Formula  Symmetry  Case  Theory  Remark  Result
tetragonal GaSc4YN6  P4mm  uniaxial strain ε = -1% along [001]  GGA-PBEsol  -  strain-induced change in total energy 0.828 meV per atom; axial stress under uniaxial loading (tensile positive) -2.126 GPa
AlInGa2O6  P-3m1  +0.75% biaxial strain in the (10-10) plane  GGA-PBEsol  doubtful: it includes the strain energy of another functional's geometry  strain-induced change in total energy 2.485 meV per atom